compound; case; theory; remark; BE(Ru 3d5/2) relative to the Fermi edge with single-line experimental calibration [eV]; ruthenium 3d5/2 core-electron binding energy shift (ΔCEBE) from the same level in the substrate [eV]; Ru 3d5/2 CLS in the initial-state approximation, relative to the substrate peak [eV]; core-hole screening contribution to the Ru 3d5/2 BE shift relative to the substrate signal [eV]
bare Ru(0001) surface; "surface Ru atom (bonded to H and 9 Ru, and to S of the adsorbate; 0.1 Å above the adsorbate-free surface's top heavy atom) beside reacted PhSH (split into C6H5S (on Ru) and H (on Ru)), surface concentration Γ = 0.99 nm⁻²"; r2SCAN ΔSCF on r2SCAN+rVV10 geometries; "its lab check passed, but had no case like this; other products may be lower"; 279.77; -0.22; -0.19; -0.03